cubic ReO₃, (110) in-plane biaxial strain of +1.5% by PBEsol (remark: doubtful) → D(E) averaged from about 0.2 eV below to about 0.2 eV above E_F 0.227 states/eV per atom